Computed values

Task: estimate the optB88-vdW on rev-vdW-DF2 geometries result for an ordered monolayer of the carboxylic acid C19H38O2 (R-COOH → RCOO* + H*, R = octadecyl, H* on a surface anion) on uncoated hexagonal La2O3 (0001) (2-molecule cell, 3.74 molecules/nm²) (remark: not checked against measurements; includes a rearrangement of the surface).
Answer: energy of reaction per attached molecule starting from the unfunctionalised substrate and the gas (negative if downhill) -4.14 eV

Task: estimate the BEEF-vdW on rev-vdW-DF2 geometries result for an ordered monolayer of the aminosilane C16H37NSi (O-H* + R-SiMe2(NMe2) → O-SiMe2R* + HNMe2, R = dodecyl) on fully OH-capped 4H-SiC(0001) surface, one OH per topmost Si (1-molecule cell, 2.04 molecules/nm²) (remark: not checked against measurements; on the hexagonally stacked one of this polytype's two terraces).
Answer: energy of reaction per attached molecule starting from the unfunctionalised substrate and the gas (negative if downhill) -0.89 eV

Task: estimate the BEEF-vdW on rev-vdW-DF2 geometries result for an ordered monolayer of the carboxylic acid C7H5F9O2 (R-COOH → RCOO* + ½ H2, R = 1H,1H,2H,2H-perfluorohexyl) on bare Al(111) surface (1-molecule cell, 2.9 molecules/nm²) (remark: not checked against measurements; a thicker slab binds a little more weakly).
Answer: energy of reaction per attached molecule starting from the unfunctionalised substrate and the gas (negative if downhill) -2.09 eV

Task: estimate the rev-vdW-DF2 result for an ordered monolayer of the phosphonic acid C12H24F3O3P (R-PO(OH)2 → RPO3H* + ½ H2, R = 12,12,12-trifluorododecyl) on bare Co(0001) surface (1-molecule cell, 3.81 molecules/nm²) (remark: not checked against measurements).
Answer: energy of reaction per attached molecule starting from the unfunctionalised substrate and the gas (negative if downhill) -2.56 eV, reaction energy per unit area relative to the uncoated surface and gas-phase molecules (negative = favorable) -9.8 eV/nm² and bare-surface work function Φ0 5.22 eV

Q: What does optB88-vdW on rev-vdW-DF2 geometries give for an ordered monolayer of the thiol C10H5F17S (R-SH → RS* + ½ H2, R = 1H,1H,2H,2H-perfluorodecyl) on bare Nb(110) (2.61 molecules per nm², 1 per cell) (remark: not checked against measurements)?
A: The energy of reaction per attached molecule starting from the unfunctionalised substrate and the gas (negative if downhill) is -3.75 eV.

Q: What does BEEF-vdW on rev-vdW-DF2 geometries give for an ordered monolayer of the thiol C6H6S (R-SH → RS* + H*, R = phenyl, H* on a surface anion) on bare anatase TiO2(101) slab (2-molecule cell, 5.17 molecules/nm²) (remark: not checked against measurements; not every molecule is bonded to the surface; protons moved, so the layer isn't quite the equation's product)?
A: The energy of reaction per attached molecule starting from the unfunctionalised substrate and the gas (negative if downhill) is -0.27 eV.

Q: What does rev-vdW-DF2 give for an ordered monolayer of the carboxylic acid C9H18O2 (R-COOH → RCOO* + ½ H2, R = octyl) on clean θ-TaN(0001) slab terminated in Ta (2-molecule cell, 5.38 molecules/nm²) (remark: not checked against measurements; the uncoated surface has a lower, rebuilt form; a carboxylate has bent over, and binds through its carbon too)?
A: The energy of reaction per attached molecule starting from the unfunctionalised substrate and the gas (negative if downhill) is -3.38 eV and the reaction energy per unit area relative to the uncoated surface and gas-phase molecules (negative = favorable) is -18.2 eV/nm².

Task: estimate the r2SCAN+rVV10 on rev-vdW-DF2 geometries result for an ordered monolayer of the amine C18H39N (R-NH2 → RNH2*, R = octadecyl) on bare RuAl(110) (3.19 molecules per nm², 2 per cell) (remark: not checked against measurements; r2SCAN+rVV10's magnetism here may be an artefact).
Answer: energy of reaction per attached molecule starting from the unfunctionalised substrate and the gas (negative if downhill) -2.76 eV and bare-surface work function Φ0 4.82 eV

Q: What does r2SCAN+rVV10 on rev-vdW-DF2 geometries give for an ordered monolayer of the thiol C8H18S (R-SH → RS* + H*, R = octyl, H* on a surface anion) on bare Ga2O3(010) in its β phase (2-molecule cell, 2.91 molecules/nm²) (remark: not checked against measurements; the uncoated surface has a lower, rebuilt form)?
A: The energy of reaction per attached molecule starting from the unfunctionalised substrate and the gas (negative if downhill) is -3.06 eV.

Q: What does rev-vdW-DF2 give for an ordered monolayer of the carboxylic acid C5H10O2 (R-COOH → RCOO* + ½ H2, R = butyl) on pristine (110) face of NiAl (2-molecule cell, 3.46 molecules/nm²) (remark: not checked against measurements)?
A: The energy of reaction per attached molecule starting from the unfunctionalised substrate and the gas (negative if downhill) is -1.75 eV, the reaction energy per unit area relative to the uncoated surface and gas-phase molecules (negative = favorable) is -6.0 eV/nm² and the bare-surface work function Φ0 is 4.89 eV.

Q: What does BEEF-vdW on rev-vdW-DF2 geometries give for an ordered monolayer of the phosphonic acid C11H25O3P (R-PO(OH)2 → RPO3H* + ½ H2, R = undecyl) on bare Rh(111) surface (1-molecule cell, 4.02 molecules/nm²) (remark: not checked against measurements)?
A: The energy of reaction per attached molecule starting from the unfunctionalised substrate and the gas (negative if downhill) is -1.72 eV and the bare-surface work function Φ0 is 5.37 eV.

Q: What does optB88-vdW on rev-vdW-DF2 geometries give for an ordered monolayer of the alcohol C10H5F17O (R-OH → RO* + H*, R = 1H,1H,2H,2H-perfluorodecyl, H* on a surface anion) on bare α-Al2O3(1-102) (2.05 molecules per nm², 1 per cell) (remark: not checked against measurements)?
A: The energy of reaction per attached molecule starting from the unfunctionalised substrate and the gas (negative if downhill) is -3.20 eV.